Calculated properties

## Al₂Ge₂O₇ (C2/c, no. 15), (001)-oriented surface, 9.1 Å film
r2SCAN meta-GGA results
CBM depth below vacuum: 4.14 eV

## zinc orthosilicate (Zn₂SiO₄) (I4̄2m, no. 121), (101)-oriented surface, 12.1 Å film
HSE12 results
CBM depth below vacuum: 3.43 eV

## Sr₂CaI₆, ultrathin sheet
HSEsol results
CBM depth below vacuum: 2.38 eV

## MgYCuP₂ (P3m1, no. 156), (112̄0)-oriented surface, 16.0 Å film
WC results
CBM depth below vacuum: 3.16 eV

## Ga₄NP₂Sb (P3m1, no. 156), (112̄0)-oriented surface, 9.5 Å film
r²SCAN+D3(BJ)-ATM results
CBM depth below vacuum: 3.81 eV

## CaPS3 (C2/m), sheet, 1 layer
rev-vdW-DF2 results
CBM depth below vacuum: 4.41 eV

## stannic selenide (SnSe₂) (R3̄m, no. 166), ultrathin sheet, 3 layers
PBEsol+D3(BJ) results
CBM depth below vacuum: 5.31 eV
measured: SnSe2 (P-3m1): electron affinity 5.18 eV (n-type)

## Sr₂CuCrO₃S (P4/nmm, no. 129), (100)-oriented surface, 5.8 Å film
r2SCAN meta-GGA results
CBM depth below vacuum: 2.35 eV